Simulation summary

With r²SCAN+U, we obtain for Ba2Cu2FeO6 in C2/m a net magnetization of 0.18 Bohr magnetons per atom.